Computed values

| Crystal | Case | Method | Remark | Interatomic distance between bonded C and H atoms [Å] | Interatomic distance between bonded C and N atoms [Å] | Height z (z = 0 at the top heavy atom of the adsorbate-free surface) [Å] |
|---|---|---|---|---|---|---|
| F-terminated amorphous HfO2 (6.7 F nm⁻²) | C atom (bonded to 3 H and N; one of 2 alike) of intact adsorbed HNMe2, adsorption density 0.84 nm⁻² | r2SCAN+rVV10 | one small patch, and a learned potential made the glass; the surface is metastable, as it has a lower form; a bond of the surface opens | 1.09 | 1.48 | 0.6 |